| compound | case | functional | slab HOMO energy vs. vacuum before the reaction step [eV] | lowest unoccupied level of the slab relative to the vacuum level before reaction [eV] | out-of-plane dipole change per cell at the transition state (relative to the surface before reaction, positive outwards) [e Å] |
|---|---|---|---|---|---|
| low-cristobalite SiO2(101) carrying 4.9 single silanol (≡Si–OH) sites per nm² | etch step (*NH)2(*O)SiF + HCl(g) → (*NH)2SiClF + *OH (HCl breaking the Si-O back bond; NH in place of two of the site's O neighbours), simulation cell of 1.63 nm² | r2SCAN+rVV10 | -7.32 | -1.47 | -0.36 |